First-principles data

compound & symmetry & theory & L* value & colour parameter a* & colour coordinate b* & C* \\
\hline
Ga$_2$Au$_2$Cu & Cmc2$_1$ & r²SCAN & 85 & 2 & 1 & 2 \\
Y$_6$Si$_2$PSe$_3$ & C2/m & r²SCAN & 64 & 2 & 3 & 4 \\
B2 PdZn & Pm-3m & r²SCAN & 77 & 7 & 4 & 8 \\
Y3Rh5B2 & P4/mbm & r²SCAN & 76 & 1 & 10 & 10 \\
InLaGe & Cmcm & r²SCAN & 76 & 0.00 & -2 & 2 \\
Sn$_3$PdSr$_2$ & Cm & r²SCAN & 78 & -1 & 1 & 1 \\
InPtBa & P2$_1$3 & r²SCAN & 73 & -7 & 5 & 8 \\
Nb$_2$CuTe$_4$ & C2/m & r²SCAN & 72 & -2 & -3 & 4 \\